Simulation summary

## O vacancy at the 180° domain wall on (010) in polar orthorhombic (Pca2₁) Hf0.5Zr0.5O2, with tetragonal displacements inverted across the wall and no slip of the polar layers, giving local Pbca order, alternating cation planes normal to c, charge state +1, 4-fold coordinated oxygen site at (0.25, 0.25, 0.25) in reduced coordinates of the nonpolar parent, 53 Å² of wall per defect, wall motion taking oxygen across the cation plane
LDA on r2SCAN+rVV10 geometries results
remark: not checked against measurements
clean-wall barrier for an equal wall area: 0.766 eV

## proton forming a bond with one O atom in the 180° (21-30) domain wall of wurtzite-structured ZnO, IDB*-type boundary kinked every 2½ cells, advancing by displacement of its kinks, defect in the +1 charge state, 89 Å² of wall per defect
r2SCAN+rVV10 results
remark: not checked against measurements
clean-wall barrier for an equal wall area: 0.491 eV

## K in place of Pb at the 180° domain wall on (100) in tetragonal PbTiO3, with a and b clamped to SrTiO3, charge -1, defect at (0, 0, 0) of the non-polar parent's cell, one defect per 65 Å² of wall, wall moving held flat
PBEsol on r2SCAN+rVV10 geometries results
remark: not checked against measurements
clean-wall barrier for an equal wall area: 0.317 eV

## La substituting for Hf paired with an O vacancy at the 180° domain wall on (100) in polar orthorhombic (Pca2₁) HfO2, same tetragonal distortion in both domains, no polar-layer offset, q = +1, complex at nonpolar parent coordinates (0.5, 0, 0.5) and (0.25, -0.25, 0.25), 3-coordinate O site, 51 Å² of DW per complex, DW motion without O leaving its cation tetrahedron
r2SCAN on r2SCAN+rVV10 geometries results
remark: not checked against measurements; depends on the cell's width
clean-wall barrier for an equal wall area: 0.321 eV

## Al substituting for Hf paired with an O vacancy at the 180° domain wall on (100) in polar orthorhombic (Pca2₁) HfO2, with the tetragonal pattern reversed and the polar layers in register, charge +1, defect at (0, 0, 0) and (0.25, -0.25, -0.25) of the non-polar parent's cell, 3-fold O site, one defect per 51 Å² of wall, wall moving with oxygen crossing the cation plane
r2SCAN on r2SCAN+rVV10 geometries results
remark: not checked against measurements
clean-wall barrier for an equal wall area: 0.090 eV

## Sc in place of Ga paired with O in place of N at the 180° domain wall on (21-30) in wurtzite GaN, an IDB* with a kink every 2½ cells, whose step moves those kinks, charge +1, defect at (0.333, 0.667, 0) and (0.333, 0.667, -0.5) of the non-polar parent's cell, one defect per 87 Å² of wall
HSE06 on r2SCAN+rVV10 geometries results
remark: not checked against measurements
clean-wall barrier for an equal wall area: 1.137 eV

## Y in place of Hf paired with a vacancy of O at the 180° domain wall on (100) in polar orthorhombic (Pca21) HfO2, with the tetragonal pattern reversed and the polar layers in register, charge +1, defect at (0, 0, 0) and (-0.25, -0.25, 0.25) of the non-polar parent's cell, 3-fold O site, one defect per 51 Å² of wall, wall moving with oxygen crossing the cation plane
HSE06 on r2SCAN+rVV10 geometries results
remark: not checked against measurements
clean-wall barrier for an equal wall area: 0.097 eV

## Ce-for-Hf substitution at the (100)-plane 180° ferroelectric domain wall in o-phase (Pca2_1) Hf0.5Zr0.5O2, with the tetragonal pattern reversed and the polar layers in register, cations ordered in planes that alternate along c, charge 0, defect at (0, 0, 0) of the non-polar parent's cell, one defect per 51 Å² of wall, wall moving with oxygen crossing the cation plane
r2SCAN+rVV10 results
remark: not checked against measurements
clean-wall barrier for an equal wall area: 0.112 eV

## C on the N site at the 180° domain boundary on the (21-30) plane in wurtzite AlN, IDB*-type domain wall, kink period 2½ cells, stepping by propagation of existing kinks, biaxially strained +2% normal to the polar direction, charge -1, one defect for every 82 Å² of wall
HSE06 on r2SCAN+rVV10 geometries results
remark: not checked against measurements
clean-wall barrier for an equal wall area: 0.824 eV

## Yb-for-Hf substitution at the (010)-plane 180° ferroelectric domain wall in o-phase (Pca2_1) Hf0.5Zr0.5O2, opposite sign of tetragonal distortion in the two domains, no polar-layer offset, local Pbca structure, cations layered along [001], defect of charge -1 at fractional coordinates (0, 0, 0) of the paraelectric parent, wall area 53 Å² per defect, oxygen crosses the cation plane as the wall moves
r2SCAN on r2SCAN+rVV10 geometries results
remark: not checked against measurements
clean-wall barrier for an equal wall area: 0.774 eV

## protonic defect bonded to O at the (100) 180° domain wall of ferroelectric orthorhombic HfO2 (space group Pca2₁), tetragonal mode preserved across the wall, polar layers in registry, charge state +1, defect at (0.25, 0.75, 0.25) in the nonpolar parent cell, 3-fold coordinated O site, one defect per 51 Å² of wall, wall motion with O remaining inside its cation tetrahedron
PBEsol on r2SCAN+rVV10 geometries results
remark: not checked against measurements; depends on the cell's width
clean-wall barrier for an equal wall area: 0.321 eV

## La substituting for Zr paired with an O vacancy at the 180° domain wall on (010) in polar orthorhombic (Pca2₁) ZrO2, Pbca-like DW, reversed tetragonal mode, in-register polar layers, q = +1, pair at nonpolar parent positions (0, 0, 0) and (-0.25, -0.25, 0.25), O site (CN = 3), A_DW = 54 Å² per pair, DW motion via the through-cation-plane O path
PBEsol on r2SCAN+rVV10 geometries results
remark: not checked against measurements
clean-wall barrier for an equal wall area: 0.650 eV